First-principles data

When the (2-1-13) surface of Tl4In2Se5 (space group P31m) is calculated with r2SCAN+rVV10 (remark: perhaps lowered by a distortion), the E_surf is 0.41 J/m².

We ran r2SCAN meta-GGA on the (0001) surface of RbBe2(BO3)F2 (space group R32) and found that its E_surf is 0.40 J/m².

When the (001) surface of Mn3CoPd2 (space group P4/mmm) is calculated with r2SCAN meta-GGA, the E_surf is 1.80 J/m².

We ran r2SCAN+rVV10 on the (201) surface of NO2 (space group Pnma) and found that its E_surf is 0.14 J/m².

We ran r2SCAN+rVV10 on the (310) face of Cr4Pd (space group I4/m, no. 87) and found that its E_surf is 2.43 J/m².

When the (105) face of Ni2Pd3 (space group P4/nmm, no. 129) is calculated with r2SCAN meta-GGA, the E_surf is 1.60 J/m².

We ran r2SCAN meta-GGA on the (001) face of Ni3Pt4 (space group I4/mmm, no. 139) and found that its E_surf is 1.79 J/m².

When the (111) face of La2Tc2O7 (space group Fd-3m, no. 227) is calculated with r2SCAN meta-GGA (remark: may be polar), the E_surf is 1.20 J/m².

We ran r2SCAN+rVV10 on the (210) surface of MgTe (space group P42/mmc) (remark: may be polar) and found that its E_surf is 0.45 J/m².

We ran r2SCAN meta-GGA on the (111) face of Nb6BiSb (space group Pm-3, no. 200) and found that its E_surf is 1.98 J/m².

We ran r2SCAN meta-GGA on the (101) face of K2[B(OH)3](C4H2O4) (space group P2_12_12_1, no. 19) and found that its E_surf is 0.24 J/m².

When the (101) face of Mn4Pd2Cu2N (space group I4/mmm, no. 139) is calculated with r2SCAN meta-GGA, the E_surf is 1.63 J/m².